Computed values

3C-SiC, Ge(Si)–Va(Si), in the lowest-energy configuration along its migration path by HSE06 hybrid DFT (remark: not checked against measurements) → defect relaxation volume for q = 0 -6.5 Å^3